First-principles data

Compound & System & Method & Remark & Result \\
\hline
H-terminated Si(001)-(2×1) except at the reaction site & reaction SiH2* → Si* + H2(g) (elimination from an adsorbed fragment; the group's H leaves with one of its own H atoms) bridging neighbouring atoms of two dimers in one row (Si and Si), surface supercell of 2.36 nm² & transition-state theory on RPBE//r2SCAN+rVV10 & not checked against measurements & log₁₀ of the first-order rate constant for barrier crossing at 400 °C, in s⁻¹ 0.2; log₁₀ of the first-order rate constant for barrier crossing at 600 °C, in s⁻¹ 3.3; log₁₀ of the first-order rate constant for barrier crossing at 800 °C, in s⁻¹ 5.2; log₁₀ of the first-order rate constant for barrier crossing at 1000 °C, in s⁻¹ 6.6 \\
α-cristobalite SiO₂(101) with single silanols (one OH per surface Si) at 4.9 per nm² & reaction Hf-O-H* + LaCp3 → Hf-O-La(C5H5)2* + CpH (next cycle's ligand exchange; following O-H* + HfCl4 → O-HfCl3* + HCl and then O-HfCl3* + H2O → O-HfCl2(OH)* + HCl and then O-HfCl2(OH)* + H2O → O-HfCl(OH)2* + HCl and then O-HfCl(OH)2* + H2O → O-Hf(OH)3* + HCl; the grafted Hf is bonded to one O and one OH of the surface), surface supercell of 1.63 nm² & transition-state theory on HSE06-D3(BJ)//r2SCAN+rVV10 & r2SCAN+rVV10 missed its lab check on barriers; the products lie above the transition state & log10 k (s⁻¹) for barrier crossing from the adsorbed state, 100 °C 3.3; log10 k (s⁻¹) for barrier crossing from the adsorbed state, 200 °C 5.2; log10 k (s⁻¹) for barrier crossing from the adsorbed state, 300 °C 6.5; log10 k (s⁻¹) for barrier crossing from the adsorbed state, 400 °C 7.4 \\
clean Si(001)-(2×1) & reaction H2O(g) → OH* + H* (dissociative adsorption; OH goes to the Si atom and H to the Ge atom) at neighbouring atoms of two dimers in one row (bare Si and bare Ge), surface supercell of 2.36 nm² & transition-state theory on HSE06-D3(BJ)//r2SCAN+rVV10 & r2SCAN+rVV10 missed its lab check on barriers; the adsorbed state is at another site; the path was followed in a higher electronic state & log10 k (s⁻¹) for barrier crossing from the adsorbed state, 400 °C 8.5; log10 k (s⁻¹) for barrier crossing from the adsorbed state, 600 °C 9.3; log10 k (s⁻¹) for barrier crossing from the adsorbed state, 800 °C 9.9; log10 k (s⁻¹) for barrier crossing from the adsorbed state, 1000 °C 10.2 \\